Computed values

At the HSE06 level, Ca₂MgIn₃Zn₄ intermetallic (C222) shows a formation energy of -0.27 eV per atom.

According to rev-vdW-DF2, francium rubidium silver arsenide (FrRb₂Ag₃As₂) (R-3m) has a formation energy of -0.36 eV per atom.

At the PBEsol level, zirconium titanium silicide (ZrTi₂Si₆) (C222) shows a formation energy of -0.62 eV per atom.

According to r2SCAN, sodium indium gallium selenide (Na₂InGaSe₄) (I-42m) has a formation energy of -0.96 eV per atom.